Computed values

We ran r2SCAN+U on Sr2Mn3O8 [C2/m] and found that its density of states effective mass for electrons is 6.2 m₀, its effective density of states for electrons at T = 300 K is 3.9e+20 per cm³, its separation between the lowest conduction band and the next one of the same spin is 0.12 eV, its mh* is 3.8 m₀, its hole density-of-states effective mass is 5.5 m₀ and its effective density of states in the valence band at 300 K is 3.2e+20 per cm³.
When In5Rh6Zr [Cmmm, #65] is calculated with r2SCAN, the real permittivity ε′ at 633 nm is 5.7 and the optical dielectric constant (imaginary part, 633 nm) is 19.
We ran r2SCAN on Zn3Au2Ag8 [P-1, #2] and found that its average Ag Bader charge is -0.02 e, its average Au Bader charge is -0.40 e and its average Zn Bader charge is 0.32 e.
When MnAg2TlCl6 [P1, #1] is calculated with r2SCAN+U+rVV10, the volume is 25 Å³ per atom.
When Sn4InPt3La2 [P-4m2, #115] is calculated with r2SCAN, the interband contribution to ε2 at 0.5 eV is 46, the interband contribution to ε2 at 0.75 eV is 25, the interband contribution to ε2 at 1 eV is 18, the interband contribution to ε2 at 1.25 eV is 20, the interband contribution to ε2 at 1.5 eV is 19 and the interband contribution to ε2 at 2 eV is 18.
When Al4ScSr [F-43m, #216] is calculated with r2SCAN, the K0 is 69 GPa.
When AlPt6Ni5 [C2/m, #12] is calculated with r2SCAN, the N(EF) with SOC is 0.79 per eV per atom and the cohesive energy with SOC is 5.08 eV/atom.
When C2H8Co2O8P2 [P21/c, #14] is calculated with HSE06, the computed smallest valence-to-conduction band separation at the same k-point is 4.72 eV.
We ran r2SCAN+rVV10 shifted to the HSE06 gap on InTlK2Br4 [P2/m, #10] and found that its n(0) is 1.92, its ε∞ is 3.67, its refractive index at a wavelength of 589 nm is 1.99, its birefringence Δn at long wavelengths is 0.012, its Δn(589 nm) is 0.015 and its Abbe value is 17.
We ran r2SCAN on CoFeGe4 [Cmmm, #65] and found that its Fe magnetic moment is 0.82 μ_B and its Co magnetic moment is 0.55 μ_B.
When Na3AuIn2 [Fd-3m] is calculated with r2SCAN, the C11 is 48.6 GPa, the C12 is 20.1 GPa and the C44 is 14.7 GPa.
When Tl2SI6 [Fm-3m, #225] is calculated with r2SCAN+rVV10, the average electron effective mass is 0.18 m₀.